Simulation summary

LDA predicts that the (0001) hexagonal BaMg3 surface (P63/mmc, #194) (10.7 Å thick) has an E_vac − EF of 3.26 eV.

PBEsol gives the (1 1 0) cubic MoAl surface (Fd-3m, #227) (8.7 Å thick) an E_vac − EF of 4.69 eV.

LDA predicts that a (101) thin film of HfTiSi (slab thickness of about 10 Å, indexed in the ordered cell, Ti atoms nearest the surface replaced with Ta) has an E_vac − EF of 3.07 eV.

PBEsol predicts that a (001) film of LaPtGa2 (about 9 Å thick (on the ordered crystal's own axes), with Al for the outermost Ga) has an E_vac − EF of 3.97 eV.

r2SCAN gives the (1 0 0) tetragonal Zr2PtGe2 surface (P4/mbm, #127) (9.8 Å thick) an E_vac − EF of 3.54 eV.

r2SCAN gives the (1 1 0) cubic PtPdCu2 surface (Fm-3m, #225) (8.4 Å thick) an E_vac − EF of 5.22 eV.

PBEsol predicts that the (0 0 1) orthorhombic MgYPd surface (Pnma, #62) (4.3 Å thick) (remark: doubtful) has an E_vac − EF of 2.68 eV.

HSE06 gives a (110) thin film of Zr2PdAl (slab thickness of about 11 Å) an E_vac − EF of 3.88 eV.

PBEsol gives the (1 1 0) rock-salt SnAs surface (4.0 Å thick) an E_vac − EF of 4.96 eV.

PBEsol predicts that a (110) film of RuPt3 (about 10 Å thick ({100} on the underlying cubic axes), with Au for the outermost Pt) has an E_vac − EF of 5.31 eV.

HISS gives the (11-20) hexagonal IrRhZn4Si2 surface (P-6m2, #187) (6.0 Å thick) (remark: doubtful: the cell's symmetry or starting geometry may have kept it from a lower structure) an E_vac − EF of 4.85 eV.

r2SCAN predicts that the (0 0 1) arsenopyrite-type RhSb2 surface (9.0 Å thick) has an E_vac − EF of 4.63 eV.